Computed values

We ran r2SCAN-L on TiRuCo2Si5 in P3m1 and found that its average DOS within approximately ±0.2 eV of the Fermi level is 0.293 states/eV per atom.
We ran optPBE-vdW on MnFe5Pt2 in I4/mmm (on the lattice of MnFe5Co2) and found that its average DOS within approximately ±0.2 eV of the Fermi level is 1.375 states/eV per atom, its spin polarization near the Fermi level is -15.65 % and its max. atomic spin moment m_s is 2.254 Bohr magnetons.
When Al₅Rh₂Ta in I4/mmm, no. 139 is calculated with TPSS, the average DOS within approximately ±0.2 eV of the Fermi level is 0.173 states/eV per atom.
We ran SG4 on AlZnY in P6₃/mmc, no. 194 ((0001) plane strained biaxially by -2.4%) (remark: doubtful: the average over energy may be far from the value at the Fermi level itself, and can even change the other way) and found that its average DOS within approximately ±0.2 eV of the Fermi level is 0.559 states/eV per atom.
We ran rev-vdW-DF2 on SnPt2SSe5 in P3m1 and found that its average DOS within approximately ±0.2 eV of the Fermi level is 0.121 states/eV per atom.
We ran r2SCAN on TiPdHg2 in P4/mmm (remark: not the ground state) and found that its average DOS within approximately ±0.2 eV of the Fermi level is 0.776 states/eV per atom, its spin polarization near the Fermi level is 32.73 % and its max. atomic spin moment m_s is 1.344 Bohr magnetons.
When In₃Zr in I4/mmm, no. 139 is calculated with LDA (VWN), the average DOS within approximately ±0.2 eV of the Fermi level is 0.368 states/eV per atom and the mean magnitude of the group velocity on the Fermi surface is 6.192 10⁵ m/s.
We ran optB88-vdW on Ga4PBi3 in R3m (on the lattice of Ga4AsBi3) and found that its average DOS within approximately ±0.2 eV of the Fermi level is 0.117 states/eV per atom.
We ran PBEsol on PtCo₈ in I4/mmm, no. 139 ([110] axis strained uniaxially by -0.5%) and found that its average DOS within approximately ±0.2 eV of the Fermi level is 1.079 states/eV per atom, its spin polarization near the Fermi level is -66.00 %, its max. atomic spin moment m_s is 1.659 Bohr magnetons, its strain-induced change in total energy is 0.166 meV/atom and its stress along the uniaxial loading direction (positive for tension) is -0.939 GPa.
When Y₅N in R3̄m, no. 166 ([11̄00] axis strained uniaxially by -2.25%) is calculated with r2SCAN+SOC, the average DOS within approximately ±0.2 eV of the Fermi level is 0.998 states/eV per atom.
We ran MS2 on body-centered cubic Pb ([001] axis strained uniaxially by +0.5%) and found that its average DOS within approximately ±0.2 eV of the Fermi level is 0.587 states/eV per atom and its mean magnitude of the group velocity on the Fermi surface is 13.38 10⁵ m/s.
We ran PBEsol on Co₂PtMn in P4/mmm, no. 123 and found that its average DOS within approximately ±0.2 eV of the Fermi level is 1.592 states/eV per atom, its mean magnitude of the group velocity on the Fermi surface is 2.501 10⁵ m/s, its spin polarization near the Fermi level is 57.46 %, its max. atomic spin moment m_s is 2.597 Bohr magnetons and its m_L (most magnetic element) is 0.088 Bohr magnetons.
When MoCrP₈ in C2, no. 5 is calculated with PBEsol, the average DOS within approximately ±0.2 eV of the Fermi level is 0.130 states/eV per atom.
When PtCoZr₂Si₂ in C2/m, no. 12 is calculated with vdW-DF3-opt1, the average DOS within approximately ±0.2 eV of the Fermi level is 0.499 states/eV per atom.
When Te₃Se₄ in C2/m, no. 12 (at a pressure of 1.5 GPa) is calculated with rev-vdW-DF2, the average DOS within approximately ±0.2 eV of the Fermi level is 0.194 states/eV per atom.
We ran r2SCAN on Ti₇Ag in Fm3̄m, no. 225 and found that its average DOS within approximately ±0.2 eV of the Fermi level is 1.790 states/eV per atom.
When Co2HfSi2 in I4/mmm is calculated with PBEsol (remark: doubtful: the average over energy may be far from the value at the Fermi level itself, and can even change the other way), the average DOS within approximately ±0.2 eV of the Fermi level is 0.509 states/eV per atom.
When Li2RuO3 in Immm is calculated with PBEsol+SOC, the average DOS within approximately ±0.2 eV of the Fermi level is 0.484 states/eV per atom, the max. atomic spin moment m_s is 0.849 Bohr magnetons and the maximum absolute site-resolved orbital moment m_orb is 0.039 Bohr magnetons.
When Ir₄V₂Ti₂ScY in C222, no. 21 ((001) plane strained biaxially by -1.5%) is calculated with HISS, the average DOS within approximately ±0.2 eV of the Fermi level is 0.429 states/eV per atom, the strain-induced change in total energy is 7.460 meV/atom and the average in-plane stress (tensile positive) is -4.442 GPa.
When ZnNi₄Sc in F4̄3m, no. 216 is calculated with SG4, the average DOS within approximately ±0.2 eV of the Fermi level is 0.648 states/eV per atom.
We ran r2SCAN on CuPdTi₄ in P4/mmm, no. 123 (at the lattice parameters of Zr₄PdCu) and found that its average DOS within approximately ±0.2 eV of the Fermi level is 0.838 states/eV per atom, its isotropic shear modulus μ (Hill approximation) is 29.73 GPa, its E_Hill is 71.42 GPa, its second-order elastic constant C11 is 86.24 GPa, its second-order elastic constant C12 is 8.90 GPa and its second-order elastic constant C13 is 29.36 GPa.
When Cs2Ru4As3P in Amm2 is calculated with LAK, the average DOS within approximately ±0.2 eV of the Fermi level is 0.523 states/eV per atom.
When SnInNi in F4̄3m, no. 216 is calculated with LAK, the average DOS within approximately ±0.2 eV of the Fermi level is 0.364 states/eV per atom and the mean magnitude of the group velocity on the Fermi surface is 9.573 10⁵ m/s.
When Al₃Rh₄Sc in Pmmm, no. 47 (at the lattice parameters of ScRh₄Ga₃) is calculated with PBEsol, the average DOS within approximately ±0.2 eV of the Fermi level is 0.287 states/eV per atom.